Simulation summary

Calculations on the reaction H(g) + CH3* → CH2* + H2(g) (abstraction by a radical) at a surface Si atom on 4H-SiC(0001), otherwise H-terminated (H adsorbed on a neighbouring Si atom, 0.98 nm² slab cell) with transition-state theory on rev-vdW-DF2//r2SCAN+rVV10 (remark: r2SCAN+rVV10 missed its lab check on barriers) yield a log10 of the rate of crossing the barrier in s⁻¹ (from the gas at 1 Torr, per free site, 1100 °C) of 4.8, a log10 of the rate of crossing the barrier in s⁻¹ (from the gas at 1 Torr, per free site, 1350 °C) of 4.9 and a log10 of the rate of crossing the barrier in s⁻¹ (from the gas at 1 Torr, per free site, 1600 °C) of 4.9.
With HSE06, we obtain for Mn replacing Al in w-AlN (charge -1, spin 5/2, about C3v symmetry, nucleus: N with 3 Al at 1.84 to 1.85 Å and 1 Mn at 2.06 Å, 2.06 Å from the atom with the most spin, mean of 3 alike) an isotropic ¹⁴N hyperfine coupling a of 0.73 MHz, an axial ¹⁴N hyperfine coupling b (A∥ = a + 2b) of 0.22 MHz, a quadrupole coupling eQVzz/h of ¹⁴N of 0.15 MHz, a field-gradient asymmetry η of 0.81, a net spin on the atom (in its Voronoi cell) of 0.069 electrons and a net s spin on the atom (in its PAW sphere) of 0.001 electrons.
With ωB97M-V/SMD//B3LYP-D4, we obtain for the aqueous oxidation of the Si-Si bond of Si(OH)3-SiH2SiH3 (a cluster model of silicon) by HO2⁻ (3 further explicit waters, etchant at 1 mol/L, multistep oxidation) (remark: this method missed its lab check) a gas-phase electronic part of the Gibbs energy barrier at 25 °C of 25.4 kJ/mol, a continuum solvation part of the Gibbs energy barrier at 25 °C of 13.5 kJ/mol, a zero-point part of the Gibbs energy barrier at 25 °C of -2.2 kJ/mol, a thermal enthalpy part of the Gibbs energy barrier at 25 °C of -1.8 kJ/mol and an entropic (-TΔS) part of the Gibbs energy barrier at 25 °C of 4.3 kJ/mol.
Calculations on the complex formed by W replacing Hf and Al replacing Hf in monoclinic HfO2 (space group P2_1/c) (charge -1, spin 1, about C1 symmetry, nucleus: Hf with 7 O at 2.03 to 2.26 Å, 3.57 Å from the atom with the most spin) with PBEsol on HSE06 geometries (remark: hardly checked against measurements for such a metal; the isotropic part lacks core polarization) yield an isotropic ¹⁷⁷Hf hyperfine coupling a of 5.75 MHz and an axial ¹⁷⁷Hf hyperfine coupling b (A∥ = a + 2b) of 0.28 MHz.
Calculations on the complex formed by a substitutional S atom and a substitutional Bi atom in diamond-cubic Ge (total magnetic moment 0 μB for q = +1 and 1 μB for q = 0) with HISS + one-dimensional multiphonon theory with HSE06 coupling (remark: it has rearranged away from the named sites; one charge is never the lowest (negative U); from an extrapolated curve; near or past the s-wave limit, so it only shows fast capture; such values missed their lab check badly, and real capture can be far faster) yield a direct multiphonon capture cross-section at 300 K (electron capture at charge +1) of 5e-13 cm².
With ωB97M-V/C-PCM//B3LYP-D4, we obtain for the aqueous oxidation of the Si-P bond of Si(OH)3-PH2 (a cluster model of phosphorus-doped silicon) by peracetic acid (1 M etchant, +3 explicit H2O, multi-step oxidation) (remark: this method missed its lab check; in ωB97M-V/SMD it lies below a neighboring minimum, so is no barrier from that side) a Gibbs energy of the third transition state relative to the separated reactants (Si-P breaks and 4 H transfers, 25 °C) of -295.1 kJ/mol.
Calculations on a C atom (bonded to O and Co; one of 2 alike) of intact adsorbed CoCp(CO)2 on bare MgO(100) (coverage 0.71 per nm²) with r2SCAN on r2SCAN+rVV10 geometries yield a Bader charge of C (ground state) of 0.96 e.
With HSE06, we obtain for Ag replacing Mg in MgAl2O4 spinel (space group Fd-3m) a zero phonon line (electron capture at charge 0) of 4.60 eV, a relaxation energy (electron capture at charge 0) of 1.04 eV, a mean phonon energy (electron capture at charge 0) of 89 meV, a lower bound on the Huang Rhys factor (electron capture at charge 0) of 11.6, a classical barrier to nonradiative capture (electron capture at charge 0) of 3.06 eV and an emission peak if radiative (electron capture at charge 0) of 3.56 eV.